Calculated properties

- VOBr (vanadium(III) oxybromide), O-site Cl in a sheet, 25% Cl doping: hybrid DFT (HSE06) total spin moment per cell 9 μB, maximum local spin moment 1.978 μB
- Cd2PI [R3m], Si substituting for P, 1 in 7: DFT-LDA (remark: doubtful) total spin moment per cell 0.000 μB, maximum local spin moment 0.000 μB
- indium aluminum oxide (InAl3O6) [R3], neutral Al monovacancy (site 3 of 3), 40-atom simulation cell: DFT (PBEsol) total spin moment per cell 2.999 μB, maximum local spin moment 0.301 μB
- CrGeTe3, Cr-site Al in a sheet, 1 out of 6: DFT (PBEsol) (remark: doubtful) total spin moment per cell 15 μB
- scandium indium gallium nitride (Sc4InGaN6) [C2/m], neutral Sc monovacancy (site 2 of 2), 24-atom simulation cell: revPBE (remark: doubtful: the moment doesn't fit the electron count, so bands are partly filled on this k-mesh) total spin moment per cell 1.75 μB, maximum local spin moment 0.404 μB
- HfGeO4 (hafnium germanate) [Cmmm], neutral Ge monovacancy, 24-atom simulation cell: MS2 total spin moment per cell 4 μB, maximum local spin moment 0.875 μB
- B5NP4 [Cm], neutral P monovacancy (site 1 of 4), 30-atom simulation cell: DFT (PBEsol) (remark: doubtful) total spin moment per cell 0.025 μB, maximum local spin moment 0.007 μB
- magnesium zinc oxide (Mg3ZnO4) [Pm-3m], Zn-site Al, 1 out of 4: PBE+D3(BJ) (remark: doubtful) total spin moment per cell 0.281 μB, maximum local spin moment 0.029 μB
- copper aluminum titanium oxide (CuAlTi2O6) [R3], neutral Al monovacancy, 40-atom simulation cell: DFT (PBEsol) total spin moment per cell 3 μB, maximum local spin moment 0.511 μB
- RbBr (rubidium bromide) [Immm], Rb-site Ca, +3% biaxial strain in the (110) plane, 1/16 doping: DFT (PBE) (remark: doubtful) total spin moment per cell 0.114 μB, maximum local spin moment 0.003 μB
- Ge5N8Si [R-3m], neutral Ge monovacancy (6-fold site), 28-atom simulation cell: DFT (PBEsol) (remark: doubtful: the moment doesn't fit the electron count, so bands are partly filled on this k-mesh) total spin moment per cell 0.977 μB, maximum local spin moment 0.123 μB
- indium gallium sulfide (InGaS2) [P-6m2], neutral Ga monovacancy, 32-atom simulation cell: PBE+D3(BJ) (remark: doubtful: the moment doesn't fit the electron count, so bands are partly filled on this k-mesh) total spin moment per cell 0.786 μB, maximum local spin moment 0.058 μB
- spherocobaltite (cobalt carbonate), neutral C interstitial, 40-atom simulation cell: vdW-DF-C09 (remark: doubtful: the moment doesn't fit the electron count, so bands are partly filled on this k-mesh) total spin moment per cell 1.87 μB, maximum local spin moment 2.543 μB
- InGa2AlAs4 [P-4m2], Ti substituting for In, 1 in 4: DFT (r2SCAN) total spin moment per cell 1 μB, maximum local spin moment 0.784 μB
- ZnGeN2 [P3m1], neutral Zn vacancy, 36-atom cell: DFT (PBEsol) (remark: doubtful) total spin moment per cell 0.145 μB, maximum local spin moment 0.031 μB
- AlN2OTa [Cc], neutral Al monovacancy, 40-atom simulation cell: DFT (r2SCAN) total spin moment per cell 3 μB, maximum local spin moment 0.607 μB